When Na$_3$Pb$_2$(1 1 0) (space group C2/m) (15.2 Å film) is calculated with DFT (PBEsol), the computed energy gap is 0.00 eV. We ran DFT (PBEsol) on ScNbAlGaSb2 (space group Cm) and found that its computed energy gap is 0.00 eV. We ran DFT (r2SCAN) on Pb$_5$S$_4$Se (space group I4/mmm) and found that its computed energy gap is 0.41 eV. We ran HSE06@PBE on a freestanding sheet of Hf$_2$ZrS$_6$ (space group C2/m) (2 layers) and found that its computed energy gap is 2.01 eV.